α-cristobalite SiO2(101) with 4.9 single silanols per nm², reaction O-SiMe3* + BCl3 → O-BCl2* + SiMe3Cl (inhibitor's displacement; following O-H* + SiMe3(NMe2) → O-SiMe3* + HNMe2; the grafted Si is bonded to one O of the surface), 1.63 nm² cell; r2SCAN+rVV10; ZPE contribution to the surface reaction barrier Ea, referenced to the adsorbed reactant 0.03 eV; difference in zero-point energy between the transition state and the separated reactants 0.06 eV; zero-point correction to E_ads before reaction 0.03 eV; ZPE(separated products) − ZPE(separated reactants) 0.00 eV
a-InGaZnO4 cooled at a rate of 3 × 10¹² K/s, O atom (bonded to 2 In and 2 Zn; 3.13 Å from the defect) at an O vacancy holding one H (charge +1; as H on metal; the missing O was bonded to 2 In, 1 Ga and 1 Zn; nearest metals Ga at 1.6 Å, Zn at 2.0 Å, In at 2.2 Å, In at 2.6 Å and Zn at 3.3 Å); r²SCAN (remark: such values missed their lab check; a learned potential made the glass); ¹⁷O quadrupole coupling C_Q (eQV_zz/h) -1.49 MHz; asymmetry parameter of the nuclear quadrupole interaction 0.33
amorphous indium gallium zinc oxide with an atomic ratio of In:Ga:Zn = 1:1:2, In atom (bonded to 6 O; to 5 O without the defect; 2.55 Å from the defect) at interstitial H (charge -1; as a hydroxyl; nearest metals Zn at 2.3 Å, Zn at 2.4 Å, In at 2.5 Å, Zn at 2.8 Å and Zn at 3.1 Å); HSE06 on r2SCAN geometries (remark: such values missed their lab check, which had only other elements; a learned potential made the glass; metals trap two of the electrons, and in HSE06 such forms are almost never as stable as charge +1); ¹¹⁵In NMR quadrupolar coupling parameter C_Q -133 MHz
slab model of the orthorhombic Pbcn HfO2 (101) surface (free-standing, 8 cation layers), indices for (a, b, c) = (4.9, 5.7, 5.2) Å, 3 H2O(ads) per 41 Å² on each side; PBEsol on r2SCAN+rVV10 geometries (remark: not checked against measurements; sensitive to the arrangement of H); magnitude of the vacuum-level offset between the two faces 0.00 eV
(Ca, Mo)-codoped t-ZrO2 (P42/nmc) with dopants on 3.12% and 3.12% of cation sites, respectively, stress-free, Zr30CaMoO64 SQS supercell, one configuration; r2SCAN+rVV10; crystallographic density 5.992 g/cm^3; effective frequency of the polar phonons 229 cm⁻¹
Si-I, substitutional Cu, charge -2, spin 1/2, about Cs symmetry, nucleus: Si with 1 Cu at 2.27 Å and 3 Si at 2.33 to 2.37 Å, 3.61 Å from the atom with the most spin, mean of 2 alike; DD-PBE0 on HSE06 geometries (remark: the isotropic part lacks core polarization); A_iso(²⁹Si) -46.0 MHz; b(²⁹Si) (A∥ = a + 2b) -7.40 MHz
AlF adsorbed on Rh(111); RPBE//rev-vdW-DF2 (remark: the same calculation in rev-vdW-DF2 missed its lab check on binding energies); Gibbs adsorption energy within the harmonic approximation at 200 °C and 10 Pa -1.61 eV; Gibbs adsorption energy within the harmonic approximation at 300 °C and 10 Pa -1.38 eV; Gibbs adsorption energy within the harmonic approximation at 400 °C and 10 Pa -1.15 eV
zinc-blende GaAs (F-43m), interstitial As, charge 0, spin 1/2, about Cs symmetry, nucleus: Ga with 5 As at 2.44 to 2.72 Å, 2.72 Å from the atom with the most spin, mean of 2 alike; DD-PBE0 on HSE06 geometries (remark: the isotropic part lacks core polarization); Fermi contact term for ⁶⁹Ga -59.1 MHz; b(⁶⁹Ga) (axial hf term, A∥ = a + 2b) -2.59 MHz
near-interface oxygen vacancy in a-ZrO2/a-Al2O3, 0.1 Å into the amorphous Al2O3 from interface 1, total charge +1, reaction: H in the O vacancy → the vacancy + H on a nearby anion; HISS + transition-state theory with a kT/h prefactor (remark: one path at one site in one model; an end point may not be fully relaxed; not checked against measurements); log10 of the ZPE-corrected reverse rate constant in s⁻¹ at 125 °C 5.2; log10 of the ZPE-corrected reverse rate constant in s⁻¹ at 400 °C 8.6
N occupying the oxygen site in amorphous 2:1:1 In-Ga-Zn oxide, averaged over sites; HSE06 (relaxed in HSE06) (remark: a learned potential made the glass; not checked against measurements, and a related check on crystals missed); U_eff -0.09 eV
β-Si3N4 (P63/m), Mg on Si's site next to interstitial H, charge -1, atom: N with 1 H at 1.05 Å, 2 Si at 1.74 Å and 1 Mg at 2.03 Å, 1.0 Å from the defect; HSE06 ΔSCF on r2SCAN geometries (remark: such values missed their lab check); ΔEB(N 1s) relative to the same site in the perfect lattice 0.12 eV; N 1s binding energy minus its site-averaged value in the defect-free lattice -0.18 eV
a-SiC:H with 42 at.% H (modeled as Si40C44H60), reaction Si-CH3 + H2O → Si-OH + CH4 of one molecule with one Si-CH3 bond, at one 1.89 Å bond picked for a low product, with the attacked Si bonded to 3 C and 1 Si, and the leaving C to 3 H and 1 Si at angles of 107°, 107° and 119° to the bond; r2SCAN on r2SCAN+rVV10 geometries (remark: not checked against measurements; the glass is a bond-switching model); energy of the unreacted molecule adjacent to the bond vs. the isolated molecule and guest-free glass 0.66 eV